First-principles data

polar orthorhombic (Pca21) Hf0.75Zr0.25O2 with Ba on 6.25% of the cation sites and compensating vacancies on 3.12% of the O sites, stress-free, one quasi-random Hf23Zr7Ba2O62 cell by r²SCAN (remark: not checked against measurements) → mean high-frequency relative permittivity 4.72
Pca2₁ ZrO₂ with Sc on 12.5% and Mo on 6.25% of the cation sites, σ = 0, single SQS configuration, Zr₂₆Sc₄Mo₂O₆₄ by LDA (remark: not checked against measurements) → mean high-frequency relative permittivity 5.73
tetragonal (P42/nmc) HfO2 with Al on 12.5% of the cation sites and W on 6.25% of the cation sites, stress-free, one quasi-random Hf26Al4W2O64 cell by r2SCAN+rVV10 (remark: not checked against measurements; the tetragonal cell is distorted, and is tetragonal only on average) → mean high-frequency relative permittivity 4.66
tetragonal (P42/nmc) Hf0.5Zr0.5O2 with Se on 6.25% of the anion sites, stress-free, one quasi-random Hf16Zr16O60Se4 cell by GGA-PBEsol (remark: not checked against measurements; the tetragonal cell is distorted, and is tetragonal only on average) → mean high-frequency relative permittivity 5.96
(Ba, Ta)-codoped t-HfO₂ (P42/nmc) with dopants on 3.12% and 6.25% of cation sites, respectively, σ = 0, single SQS configuration, Hf₂₉Ta₂BaO₆₄ by r²SCAN (remark: not checked against measurements; the tetragonal cell is distorted, and is tetragonal only on average) → mean high-frequency relative permittivity 4.79
Pca2₁ HfO₂ with Ba on 3.12% and Mo on 3.12% of the cation sites, σ = 0, single SQS configuration, Hf₃₀BaMoO₆₄ by r2SCAN+rVV10 (remark: not checked against measurements) → mean high-frequency relative permittivity 4.87
tetragonal (P42/nmc) Hf0.75Zr0.25O2 with Ti on 6.25% of the cation sites, stress-free, one quasi-random Hf23Zr7Ti2O64 cell by r²SCAN (remark: not checked against measurements; the tetragonal cell is distorted, and is tetragonal only on average; the cell is held, and may deform if free) → mean high-frequency relative permittivity 4.87
tetragonal (P42/nmc) ZrO₂ with Al on 12.5% of the cation sites and charge-compensating vacancies on 3.12% of the O sites, the dopants clustered on neighbouring sites, relaxed lattice, Zr₂₈Al₄O₆₂ simulation cell by GGA-PBEsol (remark: not checked against measurements; the tetragonal cell is distorted, and is tetragonal only on average) → mean high-frequency relative permittivity 5.22
tetragonal HfO₂ in P42/nmc with La at 3.12% and Y at 3.12% of the cation sites and O vacancies at 1.56% of the O sites for charge neutrality, σ = 0, single SQS configuration, Hf₃₀LaYO₆₃ by HSE (remark: not checked against measurements; the tetragonal cell is distorted, and is tetragonal only on average) → mean high-frequency relative permittivity 4.39
Pca2₁ HfO₂ with Sr on 6.25% and Nb on 12.5% of the cation sites, σ = 0, single SQS configuration, Hf₂₆Nb₄Sr₂O₆₄ by LDA (remark: not checked against measurements) → mean high-frequency relative permittivity 5.36
tetragonal (P42/nmc) HfO₂ with S on 1.56% of the anion sites, relaxed lattice, Hf₃₂O₆₃S simulation cell by LDA (remark: not checked against measurements; the tetragonal cell is distorted, and is tetragonal only on average; the cell is held, and may deform if free) → mean high-frequency relative permittivity 5.24